DFT results

Crystal, Space group, Case, Theory, Result
ordered Zr0.5Ti1.5Mn, P4/mmm, -, MACE-MPA-0 (machine-learned potential), shear modulus (VRH average) 44.80 GPa; aggregate Young's modulus Y (VRH) 120.1 GPa; second-order elastic constant C11 236.4 GPa; second-order elastic constant C12 83.28 GPa; second-order elastic constant C13 85.93 GPa; second-order elastic constant C33 160.9 GPa
Pt3Ti2ZrSi3(11-20), P3m1, 4.2 Å film, DFT-r2SCAN, vacuum work function 3.85 eV
In2Ag3Au4, -, "(001) thin film, about 8 Å thick (on the ordered crystal's own axes), with Sn for the outermost Ag", SG4, DOS within ~0.2 eV of E_F 0.366 states/eV per atom
B2AsP, P-4m2, -, DFT-HSE06, median of the energy distribution of optical transitions 6.984 eV; energy relative to the composition-weighted average of BP and BAs in their F-43m forms 16.23 meV atom⁻¹